Crystal, Symmetry, System, Theory, Remark, Result
L12 Fe₃Ni, Pm-3m, "(111) slab, thickness t = 4.0 Å", LDA, -, mean density of states in a window of roughly ±0.2 eV centred on EF 1.377 states/eV per atom; spin polarization P close to the Fermi level -59.12 %; maximum site-projected spin moment 2.616 μ_B
fcc nickel, -, "(111) slab, thickness t = 5.9 Å", PBE, -, mean density of states in a window of roughly ±0.2 eV centred on EF 1.734 states/eV per atom; spin polarization P close to the Fermi level -81.89 %; maximum site-projected spin moment 0.752 μ_B
ZrGeSb, P4/nmm, -, PBEsol, -, mean density of states in a window of roughly ±0.2 eV centred on EF 0.346 states/eV per atom
Cu2NI, C2, "(100) surface, 7.0 Å film", RPBE, -, mean density of states in a window of roughly ±0.2 eV centred on EF 0.630 states/eV per atom
CuSnO₂, P4mm, "isolated sheet, 2-layer slab", rev-vdW-DF2, doubtful, mean density of states in a window of roughly ±0.2 eV centred on EF 0.279 states/eV per atom
face-centered cubic palladium, -, -, BLYP, -, mean density of states in a window of roughly ±0.2 eV centred on EF 2.087 states/eV per atom; Fermi-surface average of vF 2.931 10⁵ m/s
diamond cubic tin, -, -, revPBE+D3(BJ), doubtful, mean density of states in a window of roughly ±0.2 eV centred on EF 0.050 states/eV per atom
anti-CdI2-type dititanium oxide, -, "(10-10) slab, thickness t = 7.7 Å", PBE, -, mean density of states in a window of roughly ±0.2 eV centred on EF 1.473 states/eV per atom
cobalt, -, "thin (001)-oriented layer, ~10 Å thick, outermost Co replaced by Cu", rVV10, doubtful, mean density of states in a window of roughly ±0.2 eV centred on EF 0.986 states/eV per atom; spin polarization P close to the Fermi level -65.82 %; maximum site-projected spin moment 1.586 μ_B
ZrNb, P2₁/m, -, PBE, -, mean density of states in a window of roughly ±0.2 eV centred on EF 1.449 states/eV per atom
CoTi, -, "(110) film, about 8 Å thick, with Ga for the outermost Ti", PW91, -, mean density of states in a window of roughly ±0.2 eV centred on EF 0.813 states/eV per atom; spin polarization P close to the Fermi level -5.94 %; maximum site-projected spin moment 0.473 μ_B
FeTi2S4, C2/m, "(001) surface, 5.1 Å film", vdW-DF-C09, -, mean density of states in a window of roughly ±0.2 eV centred on EF 0.694 states/eV per atom
indium, Im-3m, -, r2SCAN, -, mean density of states in a window of roughly ±0.2 eV centred on EF 0.440 states/eV per atom; Fermi-surface average of vF 15.87 10⁵ m/s
TaTiB2, R-3m, "(10-10) surface, 4.7 Å film", AM05, -, mean density of states in a window of roughly ±0.2 eV centred on EF 0.606 states/eV per atom
metallic lead, -, "thin (0001)-oriented layer, ~12 Å thick", PBE, doubtful, mean density of states in a window of roughly ±0.2 eV centred on EF 0.607 states/eV per atom
TiMnZnPb, Pmm2, "(110) slab, thickness t = 7.1 Å", PBE, doubtful, mean density of states in a window of roughly ±0.2 eV centred on EF 0.795 states/eV per atom; spin polarization P close to the Fermi level -22.59 %; maximum site-projected spin moment 3.129 μ_B